First-principles data

| Crystal | Symmetry | Functional | Calculated minimum direct energy gap [eV] | m_h* (harmonic average over directions) [m₀] |
|---|---|---|---|---|
| tetragonal AgNa2AsS4 | I-4 | HSE06 | 2.392 | 0.992 |